Calculated properties

formula; case; functional; remark; result
slab of Si(110) whose top-layer atoms are each capped with one H; etch step (*Si)(*SiH)2Si• + CH3F(g) → (*Si)(*SiH)2SiF + CH3(g) (the dangling bond taking F from CH3F), A_cell = 1.25 nm²; HSE06-D3(BJ)//r2SCAN+rVV10 with a ωB97M-V cluster correction; "r2SCAN+rVV10 missed its lab check on barriers; semilocal DFT tends to lower or remove radicals' barriers"; "activation energy from the adsorbed state 1.01 eV; transition-state energy relative to the separated reactants 0.87 eV; energy barrier for the back reaction from the adsorbed product complex 1.93 eV; overall Ea (max. rise from any state to a later one, incl. desorption) 1.01 eV"
(100) surface of Si0.5Ge0.5 in the 2×1 reconstruction with one H at each end of every dimer; "etch step (*Si)2GeH2 → the surface without it + GeH2(g) (GeH2 leaving; once the site has reacted with 1 H2), at the Ge that starts bonded to H at 1.53, H at 1.54, Si at 2.39 and Si at 2.40 Å, whose 2.40 Å bond breaks, whose 2.39 Å bond breaks, 1.22 nm² cell"; rev-vdW-DF2//r2SCAN+rVV10; "r2SCAN+rVV10 missed its lab check on barriers; no saddle was found; one random arrangement of the alloy"; ΔE‡ 3.85 eV
β-Si3N4(0001) facet functionalized with F at 6.0/nm² and NH at 6.0/nm²; ligand transfer F* + AlCl(CH3)2 → CH3* + AlFCl(CH3), which hands CH3 to a top Si atom (originally bonded to 3 N and 1 F), 1.50 nm² slab cell; HSE06-D3(BJ)//r2SCAN+rVV10; "r2SCAN+rVV10 missed its lab check on barriers; a higher saddle may lie on the way"; "activation energy from the adsorbed state 1.83 eV; transition-state energy relative to the separated reactants 0.86 eV; energy barrier of the back reaction from the adsorbed products 1.72 eV; overall activation barrier including product desorption (maximum energy increase from any state to a subsequent one) 1.83 eV"
otherwise clean InSb(110) surface; reaction CH3* + H* → CH4(g) (recombinative desorption) at two bonded surface atoms (In-CH3 and Sb-H), in-plane supercell area 1.80 nm²; ωB97M-V//r2SCAN+rVV10; r2SCAN+rVV10 missed its lab check on barriers; "barrier height 1.64 eV; reverse barrier height with respect to the products in their adsorbed state 2.43 eV"
LaF3 (0001); ligand transfer F* + B(CH3)3 → CH3* + BF(CH3)2, which hands CH3 to a top La atom (originally bonded to 9 F), 1.33 nm² slab cell; ωB97M-V//r2SCAN+rVV10; "r2SCAN+rVV10 missed its lab check on barriers; a higher saddle may lie on the way; a lower path may exist; the barrier may be largely the molecule's release from another site; the saddle covers only a later part of the step"; "activation energy from the adsorbed state 2.01 eV; transition-state energy relative to the separated reactants 1.24 eV; overall activation barrier including product desorption (maximum energy increase from any state to a subsequent one) 2.16 eV"
otherwise H-covered diamond(110); "reaction C2H4(g) → C2H4* (addition to dangling bonds; one C atom bonds to the bare site) at a bare C atom, a neighbouring C bears H, 1.07 nm² cell"; r2SCAN+rVV10; this method missed its lab check on barriers; "activation energy from the adsorbed state 0.55 eV; transition-state energy relative to the separated reactants 0.33 eV; reverse reaction barrier 0.39 eV; energetic span of the reaction path (largest rise from any state to a later one) 0.55 eV"
F-covered monoclinic ZrO2(-111), 18.0 F atoms/nm²; ligand transfer F* + In(CH3)3 → CH3* + InF(CH3)2, which hands CH3 to a top Zr atom (originally bonded to 5 F and 3 O), 1.33 nm² slab cell; r2SCAN+rVV10; "this method missed its lab check on barriers; a lower path may exist; the starting site has a lower form; the surface is metastable, as it has a lower form"; "activation energy from the adsorbed state 0.42 eV; transition-state energy relative to the separated reactants -0.21 eV; energy barrier of the back reaction from the adsorbed products 0.16 eV"
(101)-oriented alpha-cristobalite SiO2 with a silanol number of 4.9 OH/nm2 (all single silanols); "reaction O-TiBr3* + H2O → O-TiBr2(OH)* + HBr (co-reactant's ligand exchange; following O-H* + TiBr4 → O-TiBr3* + HBr; the grafted Ti is bonded to one O of the surface), A_cell = 1.63 nm²"; HSE06-D3(BJ)//r2SCAN+rVV10 with a ωB97M-V cluster correction; r2SCAN+rVV10 missed its lab check on barriers; "activation energy from the adsorbed state 1.09 eV; transition-state energy relative to the separated reactants 0.05 eV; back-reaction barrier from the surface-bound products 0.42 eV; overall Ea (max. rise from any state to a later state, incl. desorption) 1.09 eV"
hydroxylated bixbyite In2O3(111) with 3.4 bridging OH/nm²; "reaction O-Ga(NMe2)2* + H2O → O-Ga(NMe2)(OH)* + HNMe2 (co-reactant's ligand exchange; following O-H* + Ga(NMe2)3 → O-Ga(NMe2)2* + HNMe2; the grafted Ga is bonded to two O of the surface), in-plane supercell area 1.78 nm²"; RPBE//r2SCAN+rVV10; "r2SCAN+rVV10 missed its lab check on barriers; a higher saddle may lie on the way; the barrier may be largely the molecule's release from another site"; "activation energy from the adsorbed state 1.42 eV; transition-state energy relative to the separated reactants 0.83 eV; reverse barrier height with respect to the products in their adsorbed state 1.01 eV"
hydroxylated α-Al2O3(0001), with 15.3 bridging OH per nm²; reaction O-H* + Si(nPr)Cl3 → O-Si(nPr)Cl2* + HCl (first ligand exchange), 1.37 nm² cell; RPBE//r2SCAN+rVV10; r2SCAN+rVV10 missed its lab check on barriers; "activation barrier, largest rise from a minimum to a saddle 1.62 eV; reverse barrier (largest rise from a minimum to a saddle) 1.00 eV"
Ge(100)-(2×1) passivated with one H per dimer atom (two per dimer); "etch step (*Ge)2GeF2 + F(g) → (*Ge)GeF3 + *Ge• (F• breaking the Ge-Ge back bond; once the site has reacted with 1 HF), 1.28 nm² slab cell"; rev-vdW-DF2//r2SCAN+rVV10; "r2SCAN+rVV10 missed its lab check on barriers; a barrierless path may exist; its electronic state is in doubt; semilocal DFT tends to lower or remove radicals' barriers; the saddle covers only part of the step; the saddle may be that of another motion"; "forward activation energy, relative to the initial state (IS) 0.13 eV; transition-state energy relative to the separated reactants -3.17 eV; Ea,rev (from an intermediate) 0.45 eV"
otherwise hydrogen-terminated Ge(001) 2x1 surface; "reaction GeCl4(g) → GeCl3* + Cl* (dissociative adsorption; GeCl3 goes to the Sn atom and Cl to the Ge atom) at neighbouring atoms of two dimers in one row (bare Ge and bare Sn), in-plane supercell area 2.56 nm²"; HSE06-D3(BJ)//r2SCAN+rVV10; "r2SCAN+rVV10 missed its lab check on barriers; a lower path may exist"; "activation energy from the adsorbed state 0.40 eV; transition-state energy relative to the separated reactants -0.27 eV; reverse reaction barrier 2.37 eV; energetic span of the reaction path (largest rise from any state to a later one) 0.40 eV"
adsorbate-free hexagonal La2O3(0001); "etch step *LaBr2 + HBr(g) → *LaBr2-Br + H (on 1 O), where Br is shared with La (HBr splitting its H-Br bond; once the site has reacted with 2 HBr), A_cell = 1.20 nm²"; r2SCAN+rVV10; "not checked against measurements; a barrierless path may exist; a lower path may exist; the saddle may be that of another motion"; "activation energy from the adsorbed state 0.03 eV; transition-state energy relative to the separated reactants -0.33 eV; activation energy of the reverse reaction 1.94 eV"
hydrogenated a-Si containing 10 atomic percent hydrogen (represented by H12Si108); reaction Si-H + HCl → Si-Cl + H2 of one molecule with one Si-H bond, one 1.5 Å Si–H bond chosen for a low-energy product, attacked Si bonded to 1 H and 3 Si, leaving H bonded to 1 Si; r2SCAN+rVV10; "barely checked against measurements; a learned potential made the glass; probably about 0.2 eV too low, to judge by coupled cluster on molecules"; ΔE‡ relative to the molecule's lowest minimum beside the bond 0.87 eV
hydroxylated monoclinic HfO2(001) with 7.6 bridging OH/nm²; reaction O-H* + Ta(NMe2)5 → O-Ta(NMe2)4* + HNMe2 (first ligand exchange), in-plane supercell area 1.06 nm²; r2SCAN+rVV10; "this method missed its lab check on barriers; crowded by its periodic images"; "activation energy from the adsorbed state 0.11 eV; transition-state energy relative to the separated reactants -1.10 eV; reverse barrier height with respect to the products in their adsorbed state 0.16 eV"
clean (110) AlAs; "reaction Si2H6(g) → SiH3* + SiH3* (dissociative adsorption; SiH3 goes to the Al atom and SiH3 to the As atom) at two bonded surface atoms (bare Al and bare As), A_cell = 1.36 nm²"; rev-vdW-DF2//r2SCAN+rVV10; r2SCAN+rVV10 missed its lab check on barriers; "activation energy from the adsorbed state 1.29 eV; transition-state energy relative to the separated reactants 0.57 eV; reverse barrier height 1.50 eV; overall reaction barrier, taken as the largest uphill energy difference from any earlier to any later state 1.29 eV"
clean (111) surface of Rh; "reaction MoCl4* → MoCl3* + Cl* (further dissociation; following MoCl5 → MoCl4* + Cl*; the grafted Mo is bonded to three Rh of the surface), in-plane supercell area 0.99 nm²"; rev-vdW-DF2//r2SCAN+rVV10; "not checked against measurements; its electronic state is in doubt; r2SCAN+rVV10's magnetism here may be an artefact"; "barrier height 0.30 eV; reverse reaction barrier 0.02 eV"
clean (111) surface of Cu; reaction Ni(CO)4 → Ni(CO)3* + CO* (dissociative adsorption), in-plane supercell area 0.88 nm²; RPBE//r2SCAN+rVV10; r2SCAN+rVV10 missed its lab check on barriers; "activation energy from the adsorbed state 0.10 eV; transition-state energy relative to the separated reactants 0.92 eV; reverse reaction barrier 0.26 eV; energetic span of the reaction path (largest rise from any state to a later one) 0.92 eV"
RuAl(110) with 1.0 F per nm² on its terrace; etch step *RuF + *F → RuF2(g) (the Ru is an adatom, and takes F from the terrace), 1.00 nm² slab cell; r2SCAN+rVV10; "not checked against measurements; r2SCAN+rVV10's magnetism here may be an artefact"; activation energy barrier 1.05 eV
amorphous HfF4; ligand transfer F* + HCOOH → HCOO* + HF, which hands HCOO to a top Hf atom (originally bonded to 6 F), 1.39 nm² cell; HSE06-D3(BJ)//r2SCAN+rVV10; "r2SCAN+rVV10 missed its lab check on barriers; a lower path may exist; one site of one small amorphous model"; "activation energy from the adsorbed state 1.92 eV; transition-state energy relative to the separated reactants 0.42 eV; energy barrier of the back reaction from the adsorbed products 0.94 eV"
amorphous As2Se3; reaction As-Se + NH3 → As-NH2 + H-Se of one molecule with one As-Se bond, at the bond with the lowest transition state found; r2SCAN+rVV10; "barely checked against measurements; a learned potential made the glass; probably about 0.2 eV too low, to judge by coupled cluster on molecules"; ΔE‡ relative to the molecule's lowest minimum beside the bond 0.99 eV
hydroxylated rutile SnO2(110) with terminal OH at 4.7 nm⁻² and bridging OH at 4.7 nm⁻²; reaction O-H* + Ga(NMe2)3 → O-Ga(NMe2)2* + HNMe2 (first ligand exchange), in-plane supercell area 1.29 nm²; r2SCAN+rVV10; "this method missed its lab check on barriers; no saddle was found; sensitive to the slab's thickness; the barrier from the intact adsorbed state is unknown"; activation energy relative to the initial point of the path 0.00 eV
Ru(10-10) with 6.5 Cl/nm² on the terrace; etch step *RuOCl + *Cl → RuOCl2(g) (the Ru is an adatom, and takes Cl from the terrace), 0.92 nm² slab cell; rev-vdW-DF2//r2SCAN+rVV10; "not checked against measurements; its electronic state is in doubt; r2SCAN+rVV10's magnetism here may be an artefact; the saddle may be that of another motion"; "activation energy barrier 0.37 eV; energy barrier of the back reaction from the adsorbed products 0.03 eV"
(01-12) GaF3 at the fivefold site; "ligand transfer F* + AlCl(CH3)2 → Cl* + AlF(CH3)2, which hands Cl to a top Ga atom (originally bonded to 5 F; already with 1 Cl in place of as many F), 2.01 nm² slab cell"; r2SCAN+rVV10; "this method missed its lab check on barriers; a higher saddle may lie on the way; no saddle was found; other bonds change too; the ligand ends on another atom"; forward activation energy, relative to the initial state (IS) 1.81 eV
LiF(100); ligand transfer F* + SiI(CH3)3 → I* + SiF(CH3)3, which hands I to a top Li atom (originally bonded to 5 F), 1.18 nm² cell; ωB97M-V//r2SCAN+rVV10; r2SCAN+rVV10 missed its lab check on barriers; "activation energy from the adsorbed state 1.33 eV; transition-state energy relative to the separated reactants 0.97 eV; energy barrier of the back reaction from the adsorbed products 0.94 eV"
clean wurtzite ZnO(10-10) surface; reaction MeOH → OMe* + H* (dissociative adsorption), in-plane supercell area 1.34 nm²; rev-vdW-DF2//r2SCAN+rVV10; r2SCAN+rVV10 missed its lab check on barriers; "activation energy from the adsorbed state 0.63 eV; transition-state energy relative to the separated reactants -0.65 eV; reverse reaction barrier 0.19 eV"
a-HfSiO4; reaction Si-O + CH3OH → Si-OCH3 + H-O of one molecule with one Si-O bond, for cleavage of one typical Si–O bond of length 1.66 Å, Si center bound to 4 O, departing O bound to 1 Si and 2 Hf, angles at O of 100° and 101° to the bond; r2SCAN+rVV10; "barely checked against measurements; a learned potential made the glass; other bonds change too; probably about 0.2 eV too low, to judge by coupled cluster on molecules; the search is unsure in glasses with a metal; the highest of 2 saddles; includes the molecule's move from another atom, where it may react more easily; a higher saddle may lie on the way"; ΔE‡ relative to the molecule's lowest minimum beside the bond 2.11 eV
otherwise clean InAs(110) surface; "reaction H2(g) + CH3* → H* + CH4(g) (exchange with a surface group; the molecule's H atom bonds to the surface group's C atom, and the rest of the molecule stays on the surface) at a surface In atom, H* on an As next to the site, 1.57 nm² cell"; rev-vdW-DF2//r2SCAN+rVV10; not checked against measurements; "activation energy from the adsorbed state 1.26 eV; transition-state energy relative to the separated reactants 1.20 eV; reverse barrier height with respect to the products in their adsorbed state 1.47 eV; effective energy barrier including the desorption step (largest climb from any state to any later state) 1.26 eV"
InF3(01-12); ligand transfer F* + SnCl4 → Cl* + SnFCl3, which hands Cl to a top In atom (originally bonded to 6 F), 1.17 nm² cell; HSE06-D3(BJ)//r2SCAN+rVV10; "r2SCAN+rVV10 missed its lab check on barriers; a higher saddle may lie on the way; a lower path may exist; the barrier may be largely the molecule's release from another site; the saddle may be that of another motion"; "activation energy from the adsorbed state 0.82 eV; transition-state energy relative to the separated reactants -0.51 eV; Ea,rev (from an intermediate) 0.40 eV"
phosphosilicate glass with one P to eight Si (modelled as Si32P4O74); reaction Si-O + CH3OH → Si-OCH3 + H-O of one molecule with one Si-O bond, at the bond with the lowest transition state found; r2SCAN on r2SCAN+rVV10 geometries; "barely checked against measurements; the glass is a bond-switching model; probably about 0.2 eV too low, to judge by coupled cluster on molecules"; ΔE‡ relative to the molecule's lowest minimum beside the bond 0.76 eV
otherwise clean InP(110) surface; "reaction AsH2C(CH3)3(g) + Cl* → AsHC(CH3)3* + HCl(g) (exchange with a surface group; the molecule's H atom bonds to the surface group's Cl atom, and the rest of the molecule stays on the surface) at a surface In atom, H* on an P next to the site, 1.47 nm² cell"; r2SCAN+rVV10; "not checked against measurements; no saddle was found"; activation energy from the adsorbed state 1.75 eV
β-ZrF4(100); ligand transfer F* + Zn(CH3)2 → CH3* + ZnF(CH3), which hands CH3 to a top Zr atom (originally bonded to 6 F), 1.54 nm² cell; HSE06-D3(BJ)//r2SCAN+rVV10; "r2SCAN+rVV10 missed its lab check on barriers; the saddle covers only part of the step; the saddle may be that of another motion"; "activation energy from the adsorbed state 0.06 eV; transition-state energy relative to the separated reactants -0.48 eV; energy barrier of the back reaction from the adsorbed products 0.18 eV; overall activation barrier including product desorption (maximum energy increase from any state to a subsequent one) 1.84 eV"